Simulation summary

InLiO2 (R-3m); SevenNet-l3i5 (machine-learned potential); frequency of the lowest Γ-point optical mode (negative values denote imaginary frequencies) -124.5 cm^-1
C31H16Br2N9 (P-1); rVV10; frequency of the lowest Γ-point optical mode (negative values denote imaginary frequencies) 20.56 cm^-1
SrGaSiH (P3m1), +1.2% biaxial strain in the (10-10) plane; DFT (r2SCAN); frequency of the lowest Γ-point optical mode (negative values denote imaginary frequencies) 122.3 cm^-1
Zn2TaTi3C2 (P3m1); PET-MAD-S 1.6 (machine-learned potential); frequency of the lowest Γ-point optical mode (negative values denote imaginary frequencies) 63.11 cm^-1
Al2O3 (Pbca); DFT (r2SCAN); frequency of the lowest Γ-point optical mode (negative values denote imaginary frequencies) 140.8 cm^-1; direction-averaged optical dielectric constant 3.123; static refractive index n(0) averaged over directions 1.767 [expt.: Al2O3 (corundum, R-3c): refractive index = 1.76 (average value); Al2O3 (phase not stated): electronic permittivity = 3.1 (from n squared)]
Cu6PtCo (P-6m2); DFT (PBEsol); frequency of the lowest Γ-point optical mode (negative values denote imaginary frequencies) 89.68 cm^-1
TlBa2PCl2 (P-6m2), -2.25% uniaxial deformation along [1-100]; DFT (PBEsol); frequency of the lowest Γ-point optical mode (negative values denote imaginary frequencies) 26.40 cm^-1
Nb2W3Ta2 (R-3m); hybrid DFT (HSE06); frequency of the lowest Γ-point optical mode (negative values denote imaginary frequencies) 126.5 cm^-1
Mo5S6 (P-31c); PET-OMat-S (machine-learned potential); frequency of the lowest Γ-point optical mode (negative values denote imaginary frequencies) -102.0 cm^-1
CuK2 (P6/mmm); DFT (PBEsol); frequency of the lowest Γ-point optical mode (negative values denote imaginary frequencies) -52.83 cm^-1
HgPb4SeTe4 (I4/mmm); SevenNet-l3i5 (machine-learned potential); frequency of the lowest Γ-point optical mode (negative values denote imaginary frequencies) -38.02 cm^-1
C3H20N4O10 (Fmm2), external pressure of 2 GPa; rVV10; frequency of the lowest Γ-point optical mode (negative values denote imaginary frequencies) 64.36 cm^-1
BiCdBaNa (F-43m); MACE-MPA-0 (machine-learned potential); frequency of the lowest Γ-point optical mode (negative values denote imaginary frequencies) 50.78 cm^-1
SbInF6 (R-3); PET-MAD-S 1.6 (machine-learned potential); frequency of the lowest Γ-point optical mode (negative values denote imaginary frequencies) 91.67 cm^-1
PtRbO6I (P312); MACE-MPA-0 (machine-learned potential); frequency of the lowest Γ-point optical mode (negative values denote imaginary frequencies) 59.81 cm^-1
C16H10ZnN4O2 (P-1), at 1 GPa; PET-OMAD-S+D3(BJ) (machine-learned potential); frequency of the lowest Γ-point optical mode (negative values denote imaginary frequencies) -79.33 cm^-1